HSE06 ΔSCF on r2SCAN+rVV10 geometries gives a Si atom (bonded to N and 3 C) of gaseous (dimethylamino)trimethylsilane (SiMe3(NMe2)) (free molecule) a binding energy Eb of the silicon 2p3/2 level with respect to the vacuum level on a scale anchored to one measured peak of 105.88 eV and a XPS chemical shift of Si 2p3/2 vs. Si bonded to 4 H in SiH4(g) of -1.22 eV.
PBEsol ΔSCF on r2SCAN+rVV10 geometries predicts that a surface Si atom (bonded to 3 C, and to Hf of the adsorbate; 0.1 Å above the adsorbate-free surface's top heavy atom) beside the adsorbed product of the step Si-H* + HfCl4 → Si-HfCl3* + HCl on 4H-SiC(0001) slab with one H atom bonded to each top-layer Si atom (coverage = 1.02/nm2) (remark: its lab check passed, but had no case like this; the product may have lower forms) has a BE(Si 2p3/2) relative to E_vac of the surface prior to adsorption (single-line experimental calibration) of 104.92 eV and a Si 2p3/2 core-level shift with respect to the substrate line of -0.66 eV.
r2SCAN ΔSCF on r2SCAN+rVV10 geometries gives a surface Si atom (bonded to 3 Co and Si, and to N of the adsorbate; level with the adsorbate-free surface's top heavy atom) beside intact adsorbed Sn(NMe2)4 on clean CoSi2(111) surface with Si–Co–Si trilayer termination (coverage = 0.91/nm2) (remark: its lab check passed, but had no case like this; partly dissociated, with a bond stretched by over 18%; at best metastable, as a reacted form is lower) a Si 2p3/2 core-level binding energy relative to EF (calibrated against one experimental peak) of 99.34 eV, a Si 2p3/2 core-level shift with respect to the substrate line of -0.05 eV, a Si 2p3/2 initial-state shift vs. the substrate line of 0.03 eV and a Si 2p3/2 final-state shift vs. the substrate line of -0.08 eV.
PBEsol ΔSCF on r2SCAN+rVV10 geometries gives a surface Si atom (bonded to 3 O, and to F of the adsorbate; 1.5 Å below the adsorbate-free surface's top heavy atom) beside reacted XeF2 (split into FXe (on O) and F (on Si)) on dried amorphous SiO2, with strained, exposed Si and 1.4 free OH per nm² (coverage 0.69 per nm²) (remark: its lab check passed, but had no case like this; one small patch, and a learned potential made the glass; the surface is metastable, as it has a lower form; other products may be lower) a BE(Si 2p3/2) relative to E_vac of the surface prior to adsorption (single-line experimental calibration) of 109.11 eV and a Si 2p3/2 core-level shift with respect to the substrate line of 0.54 eV.
r2SCAN ΔSCF on r2SCAN+rVV10 geometries gives a surface Si atom (bonded to 2 Si and 4 Ti, and to B of the adsorbate; level with the adsorbate-free surface's top heavy atom) beside intact adsorbed BF3 on clean C54 TiSi2(001) surface (coverage = 0.64/nm2) (remark: its lab check passed, but had no case like this; the thin slab distorts; the surface is metastable, as it has a lower form) a Si 2p3/2 core-level binding energy relative to EF (calibrated against one experimental peak) of 98.80 eV, a Si 2p3/2 core-level shift with respect to the substrate line of -0.17 eV, a Si 2p3/2 initial-state shift vs. the substrate line of -0.22 eV and a Si 2p3/2 final-state shift vs. the substrate line of 0.05 eV.
r2SCAN ΔSCF on r2SCAN+rVV10 geometries gives a surface Si atom (bonded to 3 Si, and to S of the adsorbate; 0.2 Å below the adsorbate-free surface's top heavy atom) beside reacted H2S (split into SH (on Si) and H (on Si)) on bare Si(100), with buckled dimers (p(2×2)) (coverage 0.85 per nm²) (remark: its lab check passed, but had no case like this; other products may be lower) a BE(Si 2p3/2) relative to E_vac of the surface prior to adsorption (single-line experimental calibration) of 104.56 eV, a Si 2p3/2 core-level shift with respect to the substrate line of 0.31 eV, a Si 2p3/2 initial-state shift vs. the substrate line of 0.21 eV and a Si 2p3/2 final-state shift vs. the substrate line of 0.10 eV.
RPBE ΔSCF on r2SCAN+rVV10 geometries predicts that a Si atom (in C2H6Si; bonded to 2 C, and to 3 Ru of the surface) of the adsorbed product of the step SiMe3* → SiMe2* + Me* (earlier: SiMe3(NMe2) dissociates at its bond to NMe2) on clean (0001) surface of ruthenium (coverage = 0.99/nm2) (remark: its lab check passed, but had no case like this; the product may have lower forms) has a Si 2p3/2 core-level binding energy relative to EF (calibrated against one experimental peak) of 99.15 eV.
HSE06 ΔSCF on r2SCAN+rVV10 geometries gives a Si atom (in Cl5Si2; bonded to 3 Cl and Si, and to O of the surface) of reacted Si2Cl6 (split into Cl5Si2 (on Hf and O) and Cl (on Hf)) on hydroxyl-covered monoclinic HfO2(-111) with OH densities of 2.3 nm⁻² (terminal) and 2.3 nm⁻² (bridging) (coverage = 0.76/nm2) (remark: its lab check passed, but had no case like this; other products may be lower) a BE(Si 2p3/2) relative to E_vac of the surface prior to adsorption (single-line experimental calibration) of 107.71 eV.
r2SCAN ΔSCF on r2SCAN+rVV10 geometries predicts that a Si atom (bonded to N and 3 C) of intact adsorbed SiMe3(NMe2) on bare Ge(100) in the p(2×2) buckled-dimer reconstruction (coverage = 0.78/nm2) (remark: its lab check passed, but had no case like this) has a BE(Si 2p3/2) relative to E_vac of the surface prior to adsorption (single-line experimental calibration) of 106.29 eV.
PBEsol ΔSCF on r2SCAN+rVV10 geometries predicts that a surface Si atom (bonded to 4 Ni, and to O of the adsorbate; 0.2 Å above the adsorbate-free surface's top heavy atom) beside intact adsorbed Co(CO)3(NO) on bare Pnma-NiSi(010) (shortest cell edge along b) (coverage = 0.89/nm2) (remark: its lab check passed, but had no case like this; the thin slab distorts; the surface is metastable, as it has a lower form; partly dissociated, with a bond stretched by over 18%; a bond of the surface opens) has a Si 2p3/2 core-level binding energy relative to EF (calibrated against one experimental peak) of 100.13 eV and a Si 2p3/2 core-level shift with respect to the substrate line of 0.37 eV.
RPBE ΔSCF on r2SCAN+rVV10 geometries predicts that a Si atom (bonded to H and N, and to 2 Ni of the surface) of intact adsorbed SiH3(NiPr2) on clean NiAl(110) slab (coverage = 1.08/nm2) (remark: its lab check passed, but had no case like this; partly dissociated, with a bond stretched by over 18%) has a Si 2p3/2 core-level binding energy relative to EF (calibrated against one experimental peak) of 100.46 eV.
HSE06 ΔSCF on r2SCAN+rVV10 geometries gives a Si atom (in H8NSi3; bonded to 3 H and N; Si-N 1.80 Å) of reacted trisilylamine (split into H8NSi3 (on O and Zn) and H (on Ga)) on clean amorphous InGaZnO4 surface (coverage = 0.86/nm2) (remark: its lab check passed, but had no case like this; one small patch, and a learned potential made the glass; other products may be lower) a BE(Si 2p3/2) relative to E_vac of the surface prior to adsorption (single-line experimental calibration) of 107.45 eV.